Simulation summary

Crystal	Symmetry	Case	Functional	Remark	Result
amorphous InGaZnO4 of low density (5.24 g/cm³)	-	O atom (neighbours Ga at 1.81 Å (which has 4 O), Ga at 1.89 Å (4 O), In at 2.19 Å (6 O); 2.63 Å from the defect) at an O vacancy (charge +1; the missing O was bonded to 2 Ga and 1 Zn; nearest metals Ga at 1.8 Å, Ga at 1.8 Å, Zn at 2.2 Å, Ga at 3.2 Å and In at 3.4 Å)	r2SCAN	a learned potential made the glass; this form is never the stable one in HSE06	atomic s spin population ρs in the PAW sphere 0.006 electrons; p contribution to the atom's net spin in its projector augmented-wave (PAW) sphere 0.050 electrons
Si(100)-(2×1), with one H on each dimer atom, then modified (H replaced by F: 3.4 per nm²)	-	recoil ejection of SiF from the surface, kick along the outward normal to the group SiF as a whole, which has 3 Si-Si bonds to the surface and whose Si lies 1.51 Å below the highest atom, 1.18 nm² cell at 0 K	r2SCAN	-	mean length of its Si-Si bonds to the surface (before the kick) 2.37 Å; Si-F bond length within the group (before the kick) 1.62 Å; initial net Bader charge of the group -0.08 e
wurtzite ZnO with 6.25% uncompensated vacancies on the oxygen sublattice	-	stress-free, Zn48O45 cell	r2SCAN	not checked against measurements	longitudinal acoustic velocity along c (open circuit) 6.05 km s⁻¹
Σ43 (335)[1-10] symmetric tilt grain boundary in bcc W	-	-	PBEsol + Landauer transport	the same calculation in r2SCAN missed its lab check	specific resistance (resistance × area) 1.01 fΩ m²; electron reflection coefficient R (mean) 48.2 %; Landauer conductance divided by cross-sectional area 0.4762 ×10¹⁵ S/m²
amorphous SiO2 surface with an OH density of 4.1 nm⁻²	-	reaction [C4H9O3P]H* + Ru(EtCp)(dmpd) → [C4H9O3P]Ru(EtCp)* + Hdmpd (Ru(EtCp)(dmpd) = (2,4-dimethylpentadienyl)(ethylcyclopentadienyl)ruthenium) at a full inhibitor layer of butylphosphonic acid (bound by BuPO3H2 + OH* → PC4H10O3* + H2O; 3.4 per nm²), less one molecule per cell,, 1.45 nm² cell, gas at 10 Pa	transition-state theory on r2SCAN+rVV10	not checked against measurements; from a constrained structure, not a true saddle; one patch of a glass that a learned potential made; the slab has a lower form; with estimated vibrations	Arrhenius activation energy of the reaction from the adsorbed state at 250 °C 0.85 eV; log₁₀ of the Arrhenius prefactor for the surface reaction starting from the adsorbed state, in s⁻¹, at 250 °C 13.4; decadic logarithm of the rate coefficient in s⁻¹ for reaction out of the adsorbed state at 250 °C 5.2; common logarithm of the rate coefficient for the reverse process (per second) at 250 °C 2.6; log10 of the reaction probability per surface collision at 250 °C -6.5
RhClBr⁻ + Br dissociation channel of electron attachment to an isolated RhClBr2 molecule	-	-	PBE0-D3(BJ)//ωB97X-D3(BJ)	not checked against measurements; a ground state's spin is unsure	reaction threshold energy from thermochemistry at 0 K -1.58 eV
the reaction HF* → F* + H* on Mo(110) precovered with 10.7 F per nm²	-	1.12 nm² cell	harmonic transition-state theory on rev-vdW-DF2	this method missed its lab check on clean surfaces' barriers; an adsorbed state may be short-lived; the layer has a lower arrangement that the search missed; the layer rearranges into a higher form than its reference, and a lower one may exist	lg(k_fwd/s⁻¹) at 200 °C 9.8; lg(k_fwd/s⁻¹) at 300 °C 10.4; lg(k_fwd/s⁻¹) at 400 °C 10.9
gaseous FeBr2(CO)⁺	-	sextet, cation of: dibromo(carbonyl)iron	ωB97X-D3(BJ)	-	Hirshfeld partial charge on iron 0.56 e; Hirshfeld charge per Br atom 0.07 e; CO ligand charge (Hirshfeld) 0.29 e; Hirshfeld Nα − Nβ for the Fe atom 3.95; Hirshfeld ρs per Br atom 0.49; integrated spin density on the CO ligand (Hirshfeld partitioning) 0.07
TaSi2 (tantalum disilicide)	P6222, #180	Ru(Si) center, rich limits set by the pure elements or spontaneous vacancies, ignoring other compounds	PBEsol on r2SCAN geometries	not checked against measurements	solution energy of Ru under Ta-rich conditions, relative to bulk Ru 0.77 eV; solution energy of Ru under Si-rich conditions, relative to bulk Ru 1.64 eV
gas-phase reaction HfCpCl3 + SiH3OSiOSiH3 → Hf(SiCl(OSiH3)2)CpCl2	-	second reactant: a molecular model of a twofold Si, which is a silylene; surface modeled: silica	PW6B95-D3(BJ)//ωB97X-D3(BJ)	not checked against measurements	ΔrH(298 K) -64.8 kJ/mol
amorphous In-Ga-Zn-O (In:Ga:Zn = 3:1:1)	-	Ga atom (bonded to 4 O; 3.83 Å from the defect) at an O vacancy (charge 0; the missing O was bonded to 2 In and 2 Zn; nearest metals In at 1.7 Å, Zn at 2.1 Å, In at 2.2 Å, Zn at 2.6 Å and Ga at 3.2 Å)	LAK on r2SCAN geometries	such values missed their lab check; a learned potential made the glass; the sign means little, as η is near 1	⁷¹Ga quadrupolar coupling constant C_Q 22.0 MHz
aqueous SiH2(OH)-Si(GeH3)3	-	before any attack on the bond shown by the dash	B3LYP-D4/C-PCM	-	d(Si–Si) for the bond to the leaving group 2.341 Å
wurtzite cadmium(II) sulfide	P63mc, #186	Y(Cd) center, with the pure elements as reservoirs	HSE06	a hybrid suits this metal reservoir poorly; not checked against measurements	formation energy ΔEf with the Fermi level at the center of the bandgap -3.41 eV; ground-state defect charge for EF − EV = Eg/2 1 e; defect formation energy of the +1 charge state for EF at the valence band edge -4.52 eV
CaCu5-type YCu5	P6/mmm, #191	r2SCAN structure	r2SCAN	-	areal ballistic conductance for transport normal to the (0001) plane 0.982 ×10¹⁵ S/m²; areal ballistic conductance for transport normal to the (10-10) plane 0.597 ×10¹⁵ S/m²; areal ballistic conductance for transport normal to the (11-20) plane 0.629 ×10¹⁵ S/m²; areal ballistic conductance for transport normal to the (10-11) plane 0.889 ×10¹⁵ S/m²
the reaction Ru(CH3C(O)CHC(CH2)O)(acac)2* → Ru(acac)2* + CH3C(O)CHC(CH2)O* on Ru(10-15)	-	acac: acetylacetonate	harmonic transition-state theory on r2SCAN+rVV10//rev-vdW-DF2	the same calculation in rev-vdW-DF2 missed its lab check on barriers	lg(k_fwd/s⁻¹) at 200 °C 6.8; lg(k_fwd/s⁻¹) at 300 °C 8.1; lg(k_fwd/s⁻¹) at 400 °C 9.0; log10 of the reverse rate coefficient in s⁻¹ per surface site at 300 °C, for unit coverages of the reacting species -3.3
OH-terminated amorphous HfO2 (6.7 OH nm⁻²)	-	surface Hf atom (bonded to 6 O, and to C of the adsorbate; 1.4 Å below the adsorbate-free surface's top heavy atom) beside intact adsorbed AlMe3, coverage 0.84 per nm²	r2SCAN ΔSCF on r2SCAN+rVV10 geometries	its lab check passed, but had no case like this; one small patch, and a learned potential made the glass; a bond of the surface opens; less sure for a transition metal in a compound	Hf 4f7/2 relative binding energy (substrate line set to zero) 0.87 eV; initial-state part of BE(Hf 4f7/2) − BE(substrate Hf 4f7/2) 0.67 eV; final-state (screening) contribution to the Hf 4f7/2 binding energy shift from the substrate line 0.20 eV